Crystal, Case, Method, Remark, "E_seg at the most stable site (reference: most stable site in bulk Cu, negative = bound) [eV]"
C at the Σ27 (115)[1-10] symmetric tilt grain boundary in fcc Cu, 1.0 solute atoms per nm², r²SCAN, this method missed its lab check; may depend on the cell's size, -0.55